According to r2SCAN+rVV10, a free-standing (111) film of 3 cation layers cut from monoclinic (P21/c) HfO2 (bare) (remark: not checked against measurements; the k-mesh can miss a band edge) has an electron affinity (from the bulk band edge, mean of both faces) of 2.82 eV.

At the LDA level, rock salt Al0.75Sc0.25N with Gd on 16.7% of the cation sites (stress-free, one quasi-random Al28Sc12Gd8N48 cell) (remark: not checked against measurements) shows a lattice constant a of 4.327 Å.

According to ωB97X-D3(BJ), gaseous AlH(CF3)⁺ (singlet, rearranged, cation of: hydrido(trifluoromethyl)aluminium) has a zero-point energy of 0.546 eV, a lowest harmonic wavenumber of 31 cm-1 and a highest harmonic wavenumber of 2122 cm-1.

At the ωB97M-V/C-PCM//B3LYP-D4 level, aqueous Si-O scission with HF as the etching species (SiF₃-OSiH₃ cluster for SiO₂) (extra explicit waters: 3, etchant: 1 M, mechanism: associative) (remark: this method missed its lab check) shows a Gibbs energy barrier at 25 °C (largest rise from the reactants or any minimum reached first) of 44.2 kJ/mol and a log10 of the Eyring rate per bond in s⁻¹ (25 °C, 1 mol/L of etchant) of 5.0.

At the RPBE//r2SCAN+rVV10 level, the reaction H2O(g) → O(surface) + H2(g) on O/W(110) with 3.5 O atoms nm⁻² adsorbed on the originally clean surface (lateral cell area of 0.85 nm²) (remark: r2SCAN+rVV10 missed its lab check) shows a mean reaction energy (from zero up to this coverage) of -1.52 eV.

According to HSE06 ΔSCF on r2SCAN geometries, an In atom (with a share of the trapped electrons; neighbours O at 2.15, 2.19, 2.33 and 2.42 Å; nearest metal Zn at 2.72 Å; 2.77 Å from the defect) at an O vacancy holding one H (charge -1; as H on metal; the missing O was bonded to 2 In and 2 Ga; nearest metals Ga at 2.1 Å, In at 2.4 Å, Ga at 2.4 Å, In at 2.8 Å and In at 3.2 Å) in amorphous InGaZnO₄ cooled from the melt at 270 K/ps (remark: not checked against measurements; a learned potential made the glass; it may ionize in a larger cell; metals trap two of the electrons, and in HSE06 such forms are almost never as stable as charge +1; includes a lasting rearrangement of the glass; without the cell's charged background, about 0.2 eV higher per unit of positive charge) has a core-level In 3d binding-energy shift (relative to its element's mean in the defect-free film) of -0.65 eV.

According to PBEsol, interstitial oxygen at the coincidence boundary between RuAl(110) and the Ta-terminated (0001) surface of WC-type TaN (area per solute 1.51 nm², supercell with 6:10 surface cells, rotation angle 24.7°, in-plane strains in TaN of 1.6% and -0.5%) (remark: not checked against measurements; an idealized interface, with no sites tried inside the TaN) has a segregation energy from an interstitial site in bulk RuAl (negative if bound) (most stable site) of -1.88 eV.

According to rev-vdW-DF2, the reaction Ru(C2H5)(CO)2* → Ru(C2H5)(CO)* + CO* on Ru(0001) (remark: this method puts whole depositions too far uphill) has a reaction energy (each species adsorbed separately) of -0.03 eV.